First-principles data

1. LaAgIn2 (Cmcm): r2SCAN meta-GGA CIE L* 74, CIELAB a* 6, CIELAB b* -2, C* (CIELAB color) 7
2. BaLa4Ag5 (P4/mmm): r2SCAN meta-GGA E_f -0.25 eV/atom
3. CsAl3(Se2O5)3(SeO3)2 (P-62c): HSE06 hybrid DFT computed direct band gap 4.98 eV, computed band gap including spin-orbit coupling 4.97 eV
4. CaPt2AlSn (P4/nmm): r2SCAN meta-GGA density of states at the Fermi level with spin-orbit coupling 0.53 per eV per atom